{"formula": "theta-Al2O3", "sg": "C2/m", "case": "vacancy of O, charge -1, spin 1/2, on the O site with 3 Al at a mean 1.79 Å, about Cs symmetry, nucleus: Al with 5 O at 1.89 to 2.07 Å, with the most spin", "xc": "hybrid DFT (HSE06)", "²⁷Al quadrupolar coupling constant [MHz]": -5.94, "electric field gradient asymmetry parameter": 0.85, "N↑ − N↓ in the atom's Voronoi cell [electrons]": 0.277, "atomic s spin population ρs (PAW sphere) [electrons]": 0.083, "p-projected spin magnetization within the atom's PAW sphere [electrons]": 0.052, "atomic d spin population ρd (PAW sphere) [electrons]": 0.007}
{"formula": "Zr at the Σ5 (001) twist grain boundary in fcc Rh", "case": "one solute atom per 0.72 nm²", "xc": "DFT (r2SCAN)", "remark": "only its sign was checked against measurements", "Rice-Wang change in work of separation per solute atom, solute at its most stable site on either fracture surface (negative if embrittling) [eV]": 0.11, "change in work of separation per unit area (solute at its most stable site on either fracture surface) [J m⁻²]": 0.02}
{"formula": "amorphous InGaZnO4 of low density (5.24 g/cm³)", "case": "Zn atom (bonded to 4 O; 3.38 Å from the defect) at interstitial H (charge -1; as a hydroxyl; nearest metals In at 2.4 Å, In at 2.5 Å, Zn at 2.6 Å, Zn at 2.8 Å and Ga at 3.1 Å)", "xc": "DFT (r2SCAN)", "remark": "such values missed their lab check; a learned potential made the glass; metals trap two of the electrons, and in HSE06 such forms are almost never as stable as charge +1; includes a lasting rearrangement of the glass", "zinc-67 quadrupolar coupling C_Q [MHz]": 31.8, "quadrupolar asymmetry parameter ηQ": 0.41}
{"formula": "single Cu adatom on α-cristobalite SiO2(101) with 2.4 OSiMe3 and 2.4 OH per nm²", "case": "unreacted with the surface", "xc": "r2SCAN+rVV10", "remark": "this method missed its lab check; an atom lies within the surface", "E_bind vs. free atom (> 0 if bound) [eV]": 0.72}
{"formula": "the gas-phase dissociative ionization e⁻ + BH → B + H⁺ + 2 e⁻", "xc": "PBE0-D3(BJ)//ωB97X-D3(BJ)", "remark": "not checked against measurements", "0 K thermochemical threshold energy [eV]": 16.98}
{"formula": "dissociative electron capture by gaseous TaOCl3 to give TaOCl2⁻ and atomic chlorine", "xc": "PBE0-D3(BJ)//ωB97X-D3(BJ)", "remark": "not checked against measurements", "0 K thermochemical threshold energy [eV]": 3.07}
{"formula": "Ruddlesden-Popper Sr5Ti4O13", "case": "(001) film at +2% biaxial strain, space group Cmc21, the ideal Ruddlesden-Popper cell's axes a ≤ b", "xc": "DFT (LDA)", "remark": "the same calculation in PBEsol on the r2SCAN+rVV10 structure missed its lab check", "optical relative permittivity parallel to a": 5.60, "high-frequency relative permittivity ε∞ in the b direction": 5.60, "high-frequency dielectric constant along c": 5.63}
{"formula": "CHC* + O* -> C2* + OH* on Mo (321)", "xc": "harmonic transition-state theory on r2SCAN+rVV10//rev-vdW-DF2", "remark": "the same calculation in rev-vdW-DF2 missed its lab check on barriers", "log10 of the forward rate coefficient in s⁻¹ per surface site at 200 °C, for unit coverages of the reactants": -3.3, "log10 of the forward rate coefficient in s⁻¹ per surface site at 300 °C, for unit coverages of the reactants": -0.4, "log10 of the forward rate coefficient in s⁻¹ per surface site at 400 °C, for unit coverages of the reactants": 1.6, "common logarithm of the rate constant of the back reaction in s⁻¹ per site, at 300 °C and unit coverages": 3.9}
{"formula": "CH3F on Al-terminated θ-CuAl2(001)", "xc": "rev-vdW-DF2", "adsorption-induced change in zero-point energy [eV]": 0.02, "Bader charge on the adsorbate (net) [e]": -0.10, "ΔΦ_ads at an area of 1.46 nm² per adsorbate [eV]": -0.46, "largest harmonic frequency of the adsorbed species [cm-1]": 3074}
{"formula": "an extra Rh atom in organosilicate glass (SiCOH) with one methyl group to each Si", "case": "charge -1, mean over cells' lowest sites", "xc": "DFT (r2SCAN)", "remark": "this method missed its lab check; the glass is a bond-switching model", "shortest interatomic distance from Rh [Å]": 1.88}
{"formula": "near-interface hydrogen interstitial in a-HfO2/ML-MoS2", "case": "0.2 Å into the amorphous HfO2 from interface 1, bonded to 1 O at charge +1, bonded to 1 Hf at charge -1, Fermi level at the VBM of monolayer MoS2, against H2 molecules", "xc": "r2SCAN+rVV10", "remark": "one site in one model; not checked against measurements", "formation energy (q = +1) [eV]": -2.14, "formation energy (q = -1) [eV]": 2.43}
{"formula": "amorphous In-Ga-Zn oxide (In:Ga:Zn = 1:2:1)", "case": "Ga atom (bonded to 4 O at 1.82 to 1.94 Å), defect-free, quenched sample 3", "xc": "r2SCAN with semicore states", "remark": "such values missed their lab check; a learned potential made the glass", "⁷¹Ga quadrupolar coupling constant C_Q [MHz]": 21.7}